DFT results

AmP3O9 [C2221]
functional: r2SCAN meta-GGA
mean Bader charge (Am): 2.34 e
mean Bader charge (P): 3.89 e
mean Bader charge (O): -1.56 e